Simulation summary

The Ag(i) defect in Bi2Ca2O5 (space group P-1, #2) was studied in the study of a defect (r²SCAN, against HSE06's band edges), where its mid-gap defect formation energy in the most favourable chemical-potential limit equals 1.94 eV and its interstitial formation energy at mid-gap (elemental reference) equals 1.94 eV.

Within the study of a defect (r²SCAN, against HSE06's band edges), the Li(Sc) defect in Sc2Se3 (space group Fddd, #70) is found to have a mid-gap defect formation energy in the most favourable chemical-potential limit of 0.57 eV and an E_form (lowest-energy defect site, midgap E_F, growth conditions favouring the defect) of 0.57 eV.

Within the study of a defect (r²SCAN, against HSE06's band edges), the Fe(i) defect in Al2SiTe (space group I-42d, #122) is found to have a mid-gap defect formation energy in the most favourable chemical-potential limit of 2.69 eV and an interstitial formation energy at mid-gap (elemental reference) of 1.70 eV.

The As(i) defect in Au3CsK2Sb2 (space group R-3m, #166) was studied in the study of a defect (r²SCAN+rVV10, against HSE06's band edges, with one trapped carrier's self-interaction removed), where its mid-gap defect formation energy in the most favourable chemical-potential limit equals 1.80 eV and its interstitial formation energy at mid-gap (elemental reference) equals 1.63 eV.

Within the study of a defect (r²SCAN+rVV10, against HSE06's band edges), the Ni(i) defect in CdCu2GeSeTe3 (space group Cm, #8) is found to have a mid-gap defect formation energy in the most favourable chemical-potential limit of 1.77 eV and an interstitial formation energy at mid-gap (elemental reference) of 1.24 eV.

The O(i) defect in As4HgIn4Se (space group R3m, #160) was studied in the study of a defect (r²SCAN+rVV10, against HSE06's band edges), where its mid-gap defect formation energy in the most favourable chemical-potential limit equals 1.75 eV and its interstitial formation energy at mid-gap (elemental reference) equals -0.96 eV.

The Mo(Si) defect in cubic perovskite O3SiSr was studied in the study of a defect (r²SCAN, against HSE06's band edges), where its mid-gap defect formation energy in the most favourable chemical-potential limit equals -0.26 eV.

Within the study of a defect (r²SCAN, against HSE06's band edges), interstitial H in GeSi3 (space group P-4m2) is found to have a mid-gap defect formation energy in the most favourable chemical-potential limit of 2.08 eV.

The Cu(Sb) defect in ordered Sb2Se2.625S0.375 (space group P-1, #2) was studied in the study of a defect (r²SCAN+rVV10, against HSE06's band edges, with one trapped carrier's self-interaction removed), where its mid-gap defect formation energy in the most favourable chemical-potential limit equals 0.64 eV.

The O(i) defect in ordered Hg0.75Cd0.25Se (space group Pmn2_1, #31) was studied in the study of a defect (r²SCAN, against HSE06's band edges), where its mid-gap defect formation energy in the most favourable chemical-potential limit equals 1.35 eV and its interstitial formation energy at mid-gap (elemental reference) equals 0.00 eV.

The Al(P) defect in MgP2 (space group Pna2_1, #33) was studied in the study of a defect (r²SCAN, against HSE06's band edges), where its mid-gap defect formation energy in the most favourable chemical-potential limit equals 3.07 eV and its E_form (lowest-energy defect site, midgap E_F, growth conditions favouring the defect) equals 3.07 eV.

Within the study of a defect (r²SCAN, against HSE06's band edges, with one trapped carrier's self-interaction removed), the Li(Mg) defect in BeMgSe2 (space group I-42d, #122) is found to have a mid-gap defect formation energy in the most favourable chemical-potential limit of -0.23 eV.

Within the study of a defect (r²SCAN, against HSE06's band edges), interstitial Ni in Cu2MoO4 (space group Fddd) is found to have a mid-gap defect formation energy in the most favourable chemical-potential limit of 2.67 eV and an interstitial formation energy at mid-gap (elemental reference) of 1.55 eV.

Within the study of a defect (r²SCAN, against HSE06's band edges), interstitial Co in Ba2Si5N8 (space group Pmn21) is found to have a mid-gap defect formation energy in the most favourable chemical-potential limit of 3.25 eV and an interstitial formation energy at mid-gap (elemental reference) of 3.25 eV.

The Sc(Ge) defect in Cu2GeO3 (space group Cc, #9) was studied in the study of a defect (r²SCAN, against HSE06's band edges, with one trapped carrier's self-interaction removed), where its mid-gap defect formation energy in the most favourable chemical-potential limit equals 0.59 eV.

The H(i) defect in CoSSb (space group P2_13, #198) was studied in the study of a defect (r²SCAN, against HSE06's band edges), where its mid-gap defect formation energy in the most favourable chemical-potential limit equals 1.35 eV.

The Sn(Mo) defect in ordered W0.5Mo0.5O3 (space group Amm2, #38) was studied in the study of a defect (r²SCAN, against HSE06's band edges), where its mid-gap defect formation energy in the most favourable chemical-potential limit equals 3.69 eV.

Within the study of a defect (r²SCAN, against HSE06's band edges), the Zn(i) defect in monoclinic Lu2O3 (space group C2/m, #12) is found to have a mid-gap defect formation energy in the most favourable chemical-potential limit of 2.46 eV and an interstitial formation energy at mid-gap (elemental reference) of 2.46 eV.

Within the study of a defect (r²SCAN, against HSE06's band edges), the Ni(i) defect in HfO6Sr4 (space group R-3c, #167) is found to have a mid-gap defect formation energy in the most favourable chemical-potential limit of 2.79 eV and an interstitial formation energy at mid-gap (elemental reference) of 2.79 eV.

Within the study of a defect (r²SCAN, against HSE06's band edges, with one trapped carrier's self-interaction removed), the Zr(P) defect in wurtzite-derived Mg2N3P is found to have a mid-gap defect formation energy in the most favourable chemical-potential limit of 2.05 eV.

The Li(Be) defect in ordered BeSiAs1.5P0.5 (space group C2, #5) was studied in the study of a defect (r²SCAN, against HSE06's band edges), where its mid-gap defect formation energy in the most favourable chemical-potential limit equals 0.84 eV.

The Co(Si) defect in O4SiZn2-IV was studied in the study of a defect (r²SCAN, against HSE06's band edges), where its mid-gap defect formation energy in the most favourable chemical-potential limit equals 2.05 eV.

Within the study of a defect (r²SCAN, against HSE06's band edges, with one trapped carrier's self-interaction removed), the Ag(Cd) defect in Be2CdSe3 (space group Fdd2, #43) is found to have a mid-gap defect formation energy in the most favourable chemical-potential limit of -0.30 eV and an E_form (lowest-energy defect site, midgap E_F, growth conditions favouring the defect) of -0.30 eV.

Within the study of a defect (r²SCAN, against HSE06's band edges), the Hg(Si) defect in 4H-CSi is found to have a mid-gap defect formation energy in the most favourable chemical-potential limit of 6.24 eV and an E_form (lowest-energy defect site, midgap E_F, growth conditions favouring the defect) of 6.24 eV.